According to DFT (r2SCAN), Mg2CuGe (P21/m) has an electrons per atom (filled shells, Cu 3d) of 9.8, a band centre from the Fermi level (filled shells, Cu 3d) of -3.48 eV, an electrons per atom (filled shells, Ge 4s) of 1.7, a band centre from the Fermi level (filled shells, Ge 4s) of -8.80 eV, an electrons per atom (filled shells, Ge 4p) of 4.1 and a band centre from the Fermi level (filled shells, Ge 4p) of -3.10 eV.
According to DFT (r2SCAN), tetragonal Sr$_{2}$Pt$_{4}$Zn$_{3}$Si (P$\bar{4}$m2) has an electrons per atom (filled shells, Pt 5d) of 9.3, a band centre from the Fermi level (filled shells, Pt 5d) of -3.34 eV, an electrons per atom (filled shells, Zn 3d) of 10, a band centre from the Fermi level (filled shells, Zn 3d) of -7.29 eV, an electrons per atom (filled shells, Si 3p) of 3.1 and a band centre from the Fermi level (filled shells, Si 3p) of -3.73 eV.
According to r2SCAN+rVV10, C9H11Cl3N6Pt (P21/m) has an electrons per atom (filled shells, H 1s) of 0.7, a band centre from the valence band top (filled shells, H 1s) of -6.47 eV, an electrons per atom (filled shells, Cl 3p) of 5.4 and a band centre from the valence band top (filled shells, Cl 3p) of -1.71 eV.
According to DFT (r2SCAN), monoclinic In$_{3}$HfF$_{7}$ (Cm) has an electrons per atom (filled shells, In 5s) of 1.7, a band centre from the valence band top (filled shells, In 5s) of -1.71 eV, an electrons per atom (filled shells, In 5p) of 0.5, a band centre from the valence band top (filled shells, In 5p) of -3.45 eV, an electrons per atom (filled shells, Hf 5d) of 1.5 and a band centre from the valence band top (filled shells, Hf 5d) of -5.88 eV.